Simulation summary

Crystal	Space group	System	Functional	Bulk modulus [GPa]	experimental value
ordered Al0.25In0.25Ga0.5Sb	P3m1	1/1 superlattice	PET-OMat-S (machine-learned potential)	42	-
Mn2Fe2CoNi	P4mm	1/1 superlattice	PET-OMat-S (machine-learned potential)	101	-
ordered Mo0.5W0.5N	P3m1	2/2 superlattice	SevenNet-0 (machine-learned potential)	358	-
CoCu	P4/mmm	1/1 superlattice	PET-OMat-S (machine-learned potential)	171	-
FePdNiPt	P4/mmm	1/1 superlattice	MACE-MPA-0 (machine-learned potential)	199	-
BeBrCl	Ima2	1/1 superlattice	SevenNet-0+D3(BJ) (machine-learned potential)	11	-
Zn3Cd3S2Se2Te2	Pm	1/1 superlattice	PET-OMat-S (machine-learned potential)	48	-
LaThAg4	P6/mmm	2/2 superlattice	GGA-PBEsol	72	-
La2PbSn5	Pmmm	-	PET-OMat-S (machine-learned potential)	52	-
In4AlGaSb6	P3m1	1/1 superlattice	GGA-PBE	39	-
AlGaP2	P-4m2	1 + 1 superlattice	GFN1-xTB (tight binding)	69	-
SnPbCSi	Pm	2/2 superlattice	PET-OMAD-S (machine-learned potential)	71	-
Zr2NbNiSi4	Pm	-	PET-OMat-S (machine-learned potential)	145	-
CuAgPdSn	P21	2/2 superlattice	PET-OMat-S (machine-learned potential)	106	-
aluminium antimonide	-	-	LDA	57	bulk modulus = 59.4 GPa (300 K)
CoPt	P4/nmm	2 + 2 superlattice	PET-OMat-S (machine-learned potential)	208	-
ordered In0.5Ga0.25Al0.25Sb0.5As0.5	P-4m2	4/4 superlattice	PET-MAD-S 1.6 (machine-learned potential)	53	-
ordered Zn0.5Hg0.5S	Pmn21	-	Stillinger-Weber (force field)	81	-
PdPtGeSi	P21	2 + 2 superlattice	MACE-MPA-0 (machine-learned potential)	144	-
ordered YTa0.5Nb0.5O4	P2	1/1 superlattice	MACE-MPA-0 (machine-learned potential)	138	-
ordered ThSi0.5Ge0.5Te	P4/mmm	1/1 superlattice	GGA-PBEsol	85	-
CuCoNiGe2	Pm	2/2 superlattice	SevenNet-l3i5 (machine-learned potential)	152	-
ordered Mo0.5W0.5GeSi	P4mm	1/1 superlattice	SevenNet-l3i5 (machine-learned potential)	212	-
ordered Na0.5Li0.5AlS2	P3m1	1/1 superlattice	SevenNet-l3i5 (machine-learned potential)	35	-